Calculated properties

formula  space group  case  method  bond length H-Zr (the shortest at the defect, 96-site cell, one k-point) [Å]  bond length H-Zr (the 2nd shortest at the defect, 96-site cell, one k-point) [Å]  net spin moment [μB]
HfZrO4  Pc, No. 7  H-H pair (H(i)–H(i)), polar orthorhombic phase, alternating Hf and Zr (001) layers, charge state -2, C1 symmetry  r2SCAN  1.905  1.947  0